tetragonal BaLa$_{2}$Zn$_{3}$ (P4/mmm), neutral zinc on the lanthanum site (Zn$_\text{La}$), 24-atom simulation cell, with respect to the elemental phases | DFT-HSE06 (remark: doubtful: it includes the strain energy of another functional's geometry) | E$_{form}$: 1.00 eV
Hf2ZrN2 (R3m), neutral Hf vacancy (site 2 of 2), 35-atom cell, from the pure elements | PET-OMat-S (machine-learned potential) | E$_{form}$: 2.55 eV
Ca2Rh3CuSb4 (P-4m2), neutral Sb vacancy (site 1 of 3), 30-atom cell, from the pure elements | DFT-PBEsol | E$_{form}$: 1.91 eV
monoclinic Sr$_{2}$HfPtO$_{6}$ (C2/m), neutral platinum interstitial (Pt$_\text{i}$), 30-atom simulation cell, with respect to the elemental phases | DFT-r2SCAN (remark: doubtful) | E$_{form}$: 5.77 eV
monoclinic K$_{2}$CdN$_{12}$ (C2/m), neutral potassium-site vacancy (V$_\text{K}$), 45-atom simulation cell, with respect to the elemental phases | vdW-DF2 (remark: doubtful: it includes the strain energy of another functional's geometry) | E$_{form}$: 4.38 eV
trigonal Ba$_{3}$SrMg$_{8}$ (P3m1), neutral strontium on the barium site (Sr$_\text{Ba}$) (next to 1 Ba, 12 Mg and 3 Sr), 36-atom simulation cell, with respect to the elemental phases | DFT-HSE06 (remark: doubtful: it includes the strain energy of another functional's geometry) | E$_{form}$: -0.01 eV
orthorhombic SrAu$_{3}$In$_{3}$ (Pmmn), neutral gold-site vacancy (V$_\text{Au}$) (7-fold site), 28-atom simulation cell, with respect to the elemental phases | DFT-PBEsol (remark: doubtful) | E$_{form}$: 1.31 eV
tetragonal TiTaGe (I4/mmm), neutral tantalum-site vacancy (V$_\text{Ta}$), 30-atom simulation cell, with respect to the elemental phases | vdW-DF3-opt1 (remark: doubtful: it includes the strain energy of another functional's geometry) | E$_{form}$: 1.53 eV
cubic AgInBi (F$\bar{4}$3m), neutral silver-site vacancy (V$_\text{Ag}$), 24-atom simulation cell, with respect to the elemental phases | MS-B86bl | E$_{form}$: 0.19 eV
cubic SrAg$_{5}$ (F$\bar{4}$3m), neutral silver-site vacancy (V$_\text{Ag}$) (6-fold site), Ag-rich limit, 24-atom supercell | MACE-MPA-0 (machine-learned potential) | E$_{form}$: 0.63 eV
cubic HfCrRuAl (F$\bar{4}$3m), neutral ruthenium-site vacancy (V$_\text{Ru}$), 32-atom simulation cell, with respect to the elemental phases | DFT-HSE06 (remark: doubtful: it includes the strain energy of another functional's geometry) | E$_{form}$: 3.56 eV
cubic RuSeTe (P2$_{1}$3), neutral selenium on the ruthenium site (Se$_\text{Ru}$), 24-atom simulation cell, with respect to the elemental phases | DFT-HSE06 (remark: doubtful: it includes the strain energy of another functional's geometry) | E$_{form}$: 4.85 eV